{"compound": "TaN (WC-type), (112̄1) twin boundary, Cl on N site", "system": "one solute per 0.66 nm² of boundary area", "method": "RPBE", "remark": "not checked against measurements", "E_seg at the most stable segregation site, relative to a substitutional site in bulk TaN (negative if bound) [eV]": -1.47}